r2SCAN run on NbAs (space group I41md), freestanding 1.13-nm-thick (112)-oriented thin film, asymmetric slab of 10 atomic layers, ordered Cl adlayer (3.2 atoms/nm²) on the Nb-terminated top surface (remark: magnetic here, unlike the bulk, perhaps spuriously) finished: relaxed interlayer spacing (layers 1 and 2 from the top) = 0.133 Å, relaxed interlayer spacing (layers 2 and 3 from the top) = 1.981 Å, relaxed interlayer spacing (layers 3 and 4 from the top) = 0.429 Å